K1 La1 O6 Zr2 [Imm2] | DFT (PBE) | electron effective mass 1.07 m₀
ordered AlP0.6As0.4 [Imm2] | DFT (PBEsol) (remark: doubtful) | electron effective mass 0.32 m₀
ordered W0.5Mo0.5SSe [P3m1], under an applied pressure of 1 GPa | GLLB-SC | electron effective mass 0.55 m₀
Al2 O6 Sr1 Zr1 [P4/mmm] | DFT (PBE) | electron effective mass 0.62 m₀
ordered W0.75Mo0.25Se2 [P-6m2], under an applied pressure of 4 GPa | PBE+D3(BJ) | electron effective mass 0.43 m₀
Cd1 Mn1 Te2 [P3m1] | DFT (PBEsol) (remark: not the ground state) | electron effective mass 1.01 m₀
Sb2 Se2 Te1, 2D slab, +0.8% equibiaxial in-plane strain | PBE+D3(BJ) | electron effective mass 0.12 m₀
Sc4InBAs6 [P3m1] | DFT (PBEsol) | electron effective mass 0.74 m₀
ordered Sc0.25In0.5Ga0.25N [P3m1], (0001)-plane biaxial strain: +2.4% | GLLB-SC | electron effective mass 0.16 m₀
Al1 F4 K1 [I-4m2] | DFT (PBEsol) | electron effective mass 0.58 m₀
O6 Pb2 Sn1 Ti1 [Fm-3m] | DFT (PBEsol) | electron effective mass 0.28 m₀
Bi3 Sb1 Te6, 2D slab | DFT (r2SCAN) | electron effective mass 0.11 m₀
Ge1 N4 Sn2 [P2_1/m] | AM05 | electron effective mass 0.13 m₀
Ba2 O6 Sn1 Zr1 [P4/mmm], (001)-plane biaxial strain: -0.5% | DFT (PBEsol) | electron effective mass 0.31 m₀
ordered Ba0.5Ca0.5HfO3 [Amm2] | DFT (LDA) | electron effective mass 0.63 m₀
C1 O4 Si1 [I4_1md] | DFT (PBEsol) | electron effective mass 0.48 m₀
Al4Te2SeS [P3m1] | GLLB-SC (remark: doubtful) | electron effective mass 0.46 m₀
Na3 Nb1 O8 [I-42m] | SCAN | electron effective mass 2.39 m₀
InGaAlN3 [Cm] | SCAN | electron effective mass 0.18 m₀
Y2In3N5 [I4/mmm] | DFT (PBEsol) | electron effective mass 0.17 m₀
ordered MgZr0.5Ti0.5O3 [Amm2] | rSCAN | electron effective mass 0.52 m₀
B1 Ga2 P3 [Imm2], under an applied pressure of 5 GPa | GLLB-SC | electron effective mass 0.34 m₀
Bi1 K1 O6 Zr2 [I-42m] | DFT (r2SCAN) | electron effective mass 0.48 m₀
Al1 N3 Sc1 Y1 [Imm2] | DFT (LDA) (remark: doubtful) | electron effective mass 0.27 m₀